First-principles data

When hexagonal InPbSi (P63/mmc) (at 1 GPa) is calculated with SCAN, the density of states within about 0.2 eV of the Fermi level is 0.406 states/eV per atom. When rocksalt TiN (Fm-3m) is calculated with RPBE, the density of states within about 0.2 eV of the Fermi level is 0.439 states/eV per atom and the mean Fermi velocity is 6.830 10⁵ m/s. When tetragonal TaZr2N3 (I4/mmm) (ε = +4.5% along [100], all other strain components zero) is calculated with DFT-r2SCAN, the density of states within about 0.2 eV of the Fermi level is 0.385 states/eV per atom and the uniaxial stress, positive in tension is 18.20 GPa. When TiMoS4 (P-6m2) is calculated with PBE+D3(BJ) (remark: doubtful), the density of states within about 0.2 eV of the Fermi level is 0.201 states/eV per atom.